First-principles data

Crystal & Space group & Case & Theory & Remark & Result \\
\hline
Hf3Ti7Ga3Sb3 & P-62m & neutral Ga-on-Sb antisite, 32-atom cell & r2SCAN+SOC & - & density of states N(E) averaged over approximately E_F ± 0.4 eV 0.682 states/eV per atom \\
Ni2PtMn & I-4m2 & - & r²SCAN & - & density of states N(E) averaged over approximately E_F ± 0.4 eV 0.909 states/eV per atom; DOS spin polarization near E_F -51.82 %; largest local magnetic moment (spin contribution) 3.850 Bohr magnetons \\
Co3Mn5 & Cmmm & - & r²SCAN & doubtful & density of states N(E) averaged over approximately E_F ± 0.4 eV 0.979 states/eV per atom; DOS spin polarization near E_F 17.63 %; largest local magnetic moment (spin contribution) 2.879 Bohr magnetons \\
Ag8Rh & I4/mmm & - & LDA & - & density of states N(E) averaged over approximately E_F ± 0.4 eV 0.471 states/eV per atom \\
dizirconium silicide & I4/mcm & - & HSEsol & - & density of states N(E) averaged over approximately E_F ± 0.4 eV 0.383 states/eV per atom \\
Hg19Cs5 & I4/m & - & r²SCAN & - & density of states N(E) averaged over approximately E_F ± 0.4 eV 0.423 states/eV per atom \\
RuTi2 & P4/mmm & neutral ruthenium vacancy defect, 24 atoms/cell & GGA-PBEsol & - & density of states N(E) averaged over approximately E_F ± 0.4 eV 0.961 states/eV per atom \\
SnVNb14 & P4/mmm & neutral niobium vacancy defect (site 1 of 5), 32 atoms/cell & GGA-PBEsol & - & density of states N(E) averaged over approximately E_F ± 0.4 eV 1.148 states/eV per atom \\
Sr5Si2As & I4/mcm & neutral silicon vacancy defect, 32 atoms/cell & GGA-PBEsol & doubtful: it relaxed to a cell whose proportions differ from the given one's by over 8% & density of states N(E) averaged over approximately E_F ± 0.4 eV 0.462 states/eV per atom \\
Ni7Co5Fe4 & P2/m & - & r²SCAN & - & density of states N(E) averaged over approximately E_F ± 0.4 eV 0.644 states/eV per atom; DOS spin polarization near E_F -58.49 %; largest local magnetic moment (spin contribution) 3.077 Bohr magnetons \\
CuInSn & R-3m & neutral H interstitial, 24-atom cell & LDA & - & density of states N(E) averaged over approximately E_F ± 0.4 eV 0.344 states/eV per atom \\
MAX-phase AlTi2N & - & - & vdW-DF-cx & - & density of states N(E) averaged over approximately E_F ± 0.4 eV 0.445 states/eV per atom \\
NiRuSc2 & Fm-3m & neutral nickel vacancy defect, 32 atoms/cell & r²SCAN & - & density of states N(E) averaged over approximately E_F ± 0.4 eV 0.455 states/eV per atom \\
Zr5Sb3P & P6_3/mcm & neutral antisite antimony on the zirconium sublattice (17-fold site), 36 atoms/cell & GGA-PBEsol & - & density of states N(E) averaged over approximately E_F ± 0.4 eV 0.547 states/eV per atom \\
Sn3Mg & I4/mmm & neutral tin vacancy defect (site 2 of 2), 32 atoms/cell & BEEF-vdW & - & density of states N(E) averaged over approximately E_F ± 0.4 eV 0.539 states/eV per atom \\
SrIr2Ge2 & I4/mmm & Pt substituting for Ir, 1 in 10 & GGA-PBEsol & - & density of states N(E) averaged over approximately E_F ± 0.4 eV 0.306 states/eV per atom \\